{"compound": "the reaction SiH3N(CH3)2* → SiH2N(CH3)2* + H* on Si-terminated C54-TiSi2(111)", "method": "harmonic transition-state theory on RPBE//rev-vdW-DF2", "log10 of the forward rate constant in s⁻¹ at 200 °C": 13.0, "log10 of the forward rate constant in s⁻¹ at 300 °C": 13.0, "log10 of the forward rate constant in s⁻¹ at 400 °C": 13.0, "log10 k_b (s⁻¹ per site, unit coverages) at 300 °C": 9.1, "log10 of the reactive uptake coefficient per gas-surface collision at T = 300 °C": -5.3}
{"compound": "bixbyite In2O3", "system": "Si–Si defect pair (Si_{In}–Si_{In}), charge +2, on the In site with 6 O at 2.13 to 2.23 Å, atom: Si with 4 O at 1.65 to 1.69 Å, part of the defect", "method": "HSE06 ΔSCF on r2SCAN geometries", "remark": "such values missed their lab check; the frozen core may make Si's shifts 10 to 20% too large", "ΔE_B(Si 2p) relative to Si_In (q = +1) [eV]": -0.34}
{"compound": "AlCl3 adsorbed on the bare (100) facet of Cu", "system": "non-dissociative adsorption, θ = 0.99 nm⁻²", "method": "r2SCAN+rVV10", "adsorbate net charge from Bader analysis [e]": -0.21, "adsorption-induced work function change [eV]": 0.61}
{"compound": "Si(100)-(2×1), with one H on each dimer atom, after adsorbing 3.4 HF per nm²", "system": "removal of one surface atom as SiF3(g), 1.18 nm² cell", "method": "rev-vdW-DF2//r2SCAN+rVV10", "remark": "not checked against measurements; a rebuilt layer, which a real surface needn't reach; an upper bound", "ΔE_rem (minimum over sites found, any ligands supplied by the surface) [eV]": 3.10}
{"compound": "the reaction CH2CNHCH* → CH2CNHC* + H* on Co(0001)", "method": "RPBE//rev-vdW-DF2", "E_a from the adsorbed reactant [eV]": 0.70}
{"compound": "a-InGaZnO4 (low density, 4.75 g/cc)", "system": "Zn atom (neighbours O at 1.88, 1.89, 1.96 and 2.26 Å; nearest metal Ga at 2.83 Å; 3.77 Å from the defect) at interstitial H (charge +1; as a hydroxyl; nearest metals Ga at 2.2 Å, Zn at 2.3 Å, Zn at 2.4 Å, In at 3.1 Å and Ga at 3.1 Å)", "method": "HSE06 on r2SCAN geometries", "remark": "such values missed their lab check; a learned potential made the glass; includes a lasting rearrangement of the glass", "C_Q (e²qQ/h) of ⁶⁷Zn [MHz]": 37.3, "quadrupolar asymmetry parameter η_Q": 0.28}
{"compound": "reaction Ru(acac)2(CO)2(g) + 5 H2(g) → Ru(s) + 6 CO(g) + 6 CH4(g)", "system": "acac: acetylacetonate", "method": "optB88-vdW//rev-vdW-DF2", "remark": "this method missed its lab check, putting depositions too far uphill", "electronic energy change of the reaction, ΔE [eV]": 2.01, "free energy change of the reaction at 200 °C, 1 bar of each gas [eV]": -2.64, "free energy change of the reaction at 300 °C, 1 bar of each gas [eV]": -3.63, "free energy change of the reaction at 400 °C, 1 bar of each gas [eV]": -4.59}
{"compound": "amorphous HfO2 on amorphous Al2O3", "system": "Hf atom (bonded to 6 O at 2.02 to 2.54 Å; 2.1 Å from the defect's centre; 4.7 Å into the amorphous HfO2 from the interface) at an O vacancy (charge +1; spin moment 1 μB; 3.1 Å into the amorphous HfO2 from the interface) in a stack", "method": "PBEsol ΔSCF on HSE06 geometries", "remark": "atoms' shifts narrowly missed their lab check; one small model of the interface; includes a move of the unpaired electrons, which photoemission may not show; the frozen core made Hf's shifts 21% too large in test molecules", "total minus initial-state Hf 4f BE shift, both measured from the mean line inside the amorphous HfO2 with the defect absent [eV]": -0.27}
{"compound": "β-Si3N4", "space_group": "P6_3/m, #176", "system": "Mg–C defect pair (Mg_{Si}–C_{Si}), charge -1, C1 symmetry, local vibrational mode: the highest of 3 found about its light atoms, mainly a stretch of N-C", "method": "DFT (r2SCAN)", "remark": "further local modes may be missing", "mode kinetic energy fraction on the defect C": 0.59, "mode kinetic energy fraction on N at 1.32 Å from the defect's C": 0.36, "vibration angle of the defect's C atom with respect to the c-axis [degrees]": 36}
{"compound": "Au on Ta's site in amorphous TaC", "system": "mean over sites", "method": "PBEsol on r2SCAN geometries", "remark": "not checked against measurements; a learned potential made the glass; some hops differ from the host atom's; some hops don't start from their lowest state; sites were chosen for an easy hop of the host's atom", "solute–vacancy binding energy for an adjacent Ta vacancy (positive = attraction) [eV]": 0.75}
{"compound": "amorphous multicomponent oxide with In, Ga and Zn cations in a mole ratio of 3:1:1", "system": "14 Ga atoms, quenched sample no. 2, free of defects", "method": "DFT (r2SCAN)", "remark": "not checked against measurements; a learned potential made the glass", "initial-state Ga 1s core-electron binding energy (CEBE) relative to the mean of all Ga atoms, averaged across the 7 with bonds to 4 O [eV]": 0.03, "initial-state Ga 1s core-electron binding energy (CEBE) relative to the mean of all Ga atoms, averaged across the 7 with bonds to 5 O [eV]": -0.03}
{"compound": "Si–Si bond cleavage in the silicon cluster model SiH3-SiH3 by HCl in water", "system": "1 M pre-complexed etchant, +3 explicit H2O, direct reaction, no adduct formed", "method": "LC-ωPBE-D3(BJ)/SMD//B3LYP-D4", "remark": "this method missed its lab check; a structure keeps a stray imaginary mode", "relative Gibbs energy of the post-reaction complex (25 °C, separated reactants as zero) [kJ/mol]": -33.5}
{"compound": "O-site vacancy in 2:1 Ga:Zn amorphous oxide (cation atomic ratio)", "system": "sample mean", "method": "DD-PBE0", "remark": "a learned potential made the glass; not checked against measurements", "(+2/0) charge transition level below the conduction band minimum, between the most stable site of each charge state [eV]": 0.81}
{"compound": "4H-SiC", "system": "Hg substituting for Si (Hg_{Si}), hexagonal Si site, spin moment 1 μB in charge state -1 and 0 μB in charge state -2", "method": "DD-r2SCAN + one-dimensional multiphonon theory with HSE06 coupling", "remark": "from an extrapolated curve; other routes probably dominate; such values missed their lab check badly, and real capture can be far faster", "σ_p(T = 300 K) for direct multiphonon capture of a hole at a defect of charge -2 [cm²]": 6.4e-22}
{"compound": "amorphous In-Ga-O with In:Ga = 1:1", "system": "O atom (bonded to 3 In; 2.89 Å from the defect) at interstitial H (charge -1; as a hydroxyl; nearest metals Ga at 2.5 Å, In at 2.6 Å, Ga at 2.8 Å, In at 3.2 Å and In at 3.3 Å)", "method": "DFT (r2SCAN)", "remark": "such values missed their lab check; a learned potential made the glass; metals trap two of the electrons, and in HSE06 such forms are almost never as stable as charge +1", "¹⁷O QCC (C_Q) [MHz]": 4.69, "quadrupolar asymmetry parameter η_Q": 0.29}
{"compound": "Hf0.5Zr0.5O2 (polar orthorhombic, No. 29) doped with Y and Nb on 12.5% and 12.5% of the cation sites respectively", "system": "relaxed lattice parameters and positions (zero stress), one Hf12Zr12Y4Nb4O64 SQS, no configurational averaging", "method": "r2SCAN+rVV10", "crystal volume per cation-sublattice site [Å3]": 33.87, "average polar distortion amplitude per anion, measured from the fluorite positions [Å]": 0.284}
{"compound": "bulk CuCl2", "space_group": "C2/m", "system": "etch reaction CuCl2(s) + 2 HI(g) → CuI2(g) + 2 HCl(g)", "method": "HSE06-D3(BJ)//r2SCAN+rVV10", "remark": "only r2SCAN+rVV10 has a lab check's verdict", "overall reaction energy, normalized per atom removed [eV]": 1.26}
{"compound": "substrate-free film of 3 cation layers cut parallel to (0001) from a wurtzite-type ZnO crystal (P63mc)", "system": "2×2 periodicity, ion pairs adsorbed at 2 per 36 Å², OH⁻ on the positive side and H⁺ on the negative side", "method": "r2SCAN+rVV10", "remark": "not checked against measurements", "⟨M–O⟩ bond length of 4-coordinated O at the positive polar (P⁺) termination [Å]": 1.98, "average Bader charge of 4-fold coordinated O on the positive polar surface [e]": -1.26, "average M–OH distance for OH bridging 3 metal centers on the P+ side [Å]": 2.17, "average Bader charge q_B of OH bridging 3 cations on the positively polarised face [e]": -0.69}
{"compound": "pseudomorphic Ru/Ir(100)", "system": "1 ML film", "method": "r2SCAN+rVV10", "work function [eV]": 5.11, "minimum first-layer–substrate Ir distance [Å]": 2.61, "Bader charge per atom in the first layer [e]": 0.10, "surface-layer spin moment per atom, magnitude, from Hirshfeld analysis [Bohr magnetons]": 0.49, "top-layer d-band center, ε_d − E_F [eV]": -1.49}
{"compound": "AlN(10-10) with all Al on-top sites singly occupied by NH2 and all N on-top sites by H", "system": "band of the scissor of NH2 bonded to Al (mixed with the scissor of NH2 bonded to Al and Mo; 5 modes per cell) at the reacting site after the step N-H* + MoO2Cl2 → N-MoO2Cl* + HCl, cell covering 0.9 square nanometres", "method": "r2SCAN+rVV10", "remark": "the product may have lower forms", "min. harmonic freq. in the band [1/cm]": 1566, "highest harmonic frequency in the band [1/cm]": 1598, "harmonic wavenumber for polarization perpendicular to the surface [1/cm]": 1567, "infrared absorption wavenumber (harmonic approx., in-plane field) [1/cm]": 1572}
{"compound": "amorphous multicomponent oxide with In, Ga and Zn cations in a mole ratio of 1:4:1", "system": "O atom (bonded to 3 Ga and 1 Zn; 2.77 Å from the defect) at an O vacancy holding one H (charge -1; as H on metal; the missing O was bonded to 1 In and 2 Ga; nearest metals Ga at 1.5 Å, In at 1.6 Å, Ga at 2.3 Å, Ga at 3.3 Å and Zn at 3.6 Å)", "method": "HSE06 on r2SCAN geometries", "remark": "such values missed their lab check; a learned potential made the glass; metals trap two of the electrons, and in HSE06 such forms are almost never as stable as charge +1", "¹⁷O QCC (C_Q) [MHz]": -3.46}
{"compound": "K–Nb pair (neutral atoms, isolated)", "system": "CM-frame energies, classical scattering off the repulsive wall of the lowest electronic state found", "method": "scalar-relativistic PBE0", "remark": "not checked against measurements", "momentum transfer cross-section σ_mt at a collision energy of 100 eV [Å²]": 4.16, "momentum transfer cross-section σ_mt at a collision energy of 300 eV [Å²]": 2.49, "momentum transfer cross-section σ_mt at a collision energy of 1000 eV [Å²]": 1.28, "momentum transfer cross-section σ_mt at a collision energy of 3000 eV [Å²]": 0.614}
{"compound": "O_i near the a-HfO2/a-In3GaZn2O8 interface", "system": "1.8 Å into the amorphous In3GaZn2O8 from interface 1, bonded to 1 Hf + 1 O at charge +2, bonded to 1 Hf + 2 Zn at charge -2, Fermi level at the VBM of amorphous In3GaZn2O8, against O2 molecules", "method": "hybrid DFT (HSE06)", "remark": "one site in one model; not checked against measurements", "defect formation energy E_f for q = 0 [eV]": 0.76}
{"compound": "Ge-doped tetragonal HfO2 (P42/nmc) with 25% of the cation sites substituted", "system": "relaxed lattice parameters and positions (zero stress), one Hf24Ge8O64 SQS, no configurational averaging", "method": "HSE06 on r2SCAN+rVV10 geometries", "remark": "the same calculation in r2SCAN+rVV10 missed its lab check; the monoclinic phase is strongly distorted; the tetragonal cell is distorted, and is tetragonal only on average", "energy relative to the monoclinic phase [meV per formula unit]": 12.4}
{"compound": "Ga2O3 in the amorphous phase", "system": "Ga atom (neighbours O at 1.82, 1.84, 1.88 and 1.88 Å; nearest metal Ga at 3.11 Å; 4.18 Å from the defect) at an O vacancy (charge +1; the missing O was bonded to 3 Ga; nearest metals Ga at 1.7 Å, Ga at 2.5 Å, Ga at 2.6 Å, Ga at 3.6 Å and Ga at 3.6 Å)", "method": "HSE06 on r2SCAN geometries", "remark": "a learned potential made the glass; this form is never the stable one in HSE06", "s-like net spin within the atom's PAW radius [electrons]": 0.004, "p-orbital spin population in the atom's PAW sphere [electrons]": 0.003, "d spin density integrated over the atom's PAW sphere [electrons]": 0.001}
{"compound": "CH3C overlayer on tetragonal WSi2(112) with Si termination", "system": "1.24 nm² of surface per periodic cell", "method": "RPBE//rev-vdW-DF2", "remark": "not checked against measurements; the surface itself rearranges; a forced packing, past saturation", "average formation energy per adsorbate with respect to CH4 and H2 gases, 9.6 adsorbates/nm² [eV]": 3.21}
{"compound": "SiH3(NiPr2) adsorbed on bare RuAl(110)", "system": "coverage 1.00 per nm², intact", "method": "r2SCAN+rVV10", "remark": "at best metastable, as a reacted form is lower in r2SCAN+rVV10", "adsorbate net charge from Bader analysis [e]": -0.01, "adsorption-induced work function change [eV]": -0.81}
{"compound": "reactant complex of the gas-phase reaction Ru(cyclo[CHCHCHCHN])(EtCp) + C6H5OH → Ru(OC6H5)(EtCp) + cyclo[CHCHCHCHNH]", "system": "singlet; second reactant: a molecular model of a phenolic hydroxyl; surface modeled: an oxidised carbon mask, or a resist", "method": "PBE0-D3(BJ)//ωB97X-D3(BJ)", "remark": "not checked against measurements", "relative enthalpy ΔH at 298 K (isolated reactants taken as zero) [kJ/mol]": -53.4}
{"compound": "H-transfer step from adsorbed CH3C(C)OH to the Rh(111) surface, CH3C(C)OH* → CH3C(C)O* + H*", "method": "harmonic transition-state theory on optB88-vdW//rev-vdW-DF2", "remark": "the same calculation in rev-vdW-DF2 missed its lab check on barriers", "log10 of the forward rate constant in s⁻¹ at 200 °C": 9.0, "log10 of the forward rate constant in s⁻¹ at 300 °C": 9.8, "log10 of the forward rate constant in s⁻¹ at 400 °C": 10.3, "log10 k_b (s⁻¹ per site, unit coverages) at 300 °C": 9.8}
{"compound": "SiMe3(NHSiMe3) adsorbed on amorphous Si2N2O with 1.7 NH2, 3.4 OH and 3.4 NH per nm²", "system": "coverage 0.85 per nm², intact", "method": "rev-vdW-DF2//r2SCAN+rVV10", "remark": "not checked against measurements; one small patch, and a learned potential made the glass; the surface is metastable, as it has a lower form", "adsorption energy, negative when adsorption is favourable [eV]": -0.79}
{"compound": "regular Si-O bond near the interface of SiO2 on GaN(1-100)", "system": "1.3 Å into the amorphous SiO2 from interface 1, total charge 0, reaction: Si-O + H2 → Si-H + H-O", "method": "hybrid DFT (HSE06)", "remark": "one path at one site in one model; not checked against measurements", "forward reaction barrier [eV]": 2.86, "E_TS − E_FS [eV]": 1.41, "total-energy change from initial to final state [eV]": 1.45}
{"compound": "electron-impact ion-pair formation from gas-phase BCl2(O2CH) yielding BCl2⁺ and O2CH⁻", "method": "CCSD(T)//ωB97X-D3(BJ)", "remark": "not checked against measurements", "thermochemical threshold at 0 K [eV]": 9.48}